Computed values

formula & case & functional & remark & result \\
\hline
MoOI3(ads) on Si-precovered Mo(110) with an Si areal density of 14.3 × 10^14 cm⁻² & 1.12 nm² cell & r2SCAN+rVV10//rev-vdW-DF2 & the same calculation in rev-vdW-DF2 missed its lab check on clean surfaces & adsorbate binding energy (negative = attractive) -3.50 eV \\
HBr on amorphous SiO2 with 4.1 Si-CH3 groups/nm² & coverage 0.69 per nm², intact & ωB97M-V//r2SCAN+rVV10 & not checked against measurements; one small patch, and a learned potential made the glass & electronic adsorption energy ΔE_ads, exothermic negative -0.36 eV \\
HfCp(NMe2)3 adsorbed on Si(111), with one CH3 on each top Si atom & coverage 0.87 per nm², intact & HSE06-D3//r2SCAN+rVV10 & not checked against measurements & electronic adsorption energy ΔE_ads, exothermic negative -0.60 eV \\
C2H2 adsorbed on fluorinated α-Al2O3(0001), with 15.3 bridging F per nm² & coverage 0.73 per nm², intact & r2SCAN+rVV10 & not checked against measurements & electronic adsorption energy ΔE_ads, exothermic negative -0.15 eV \\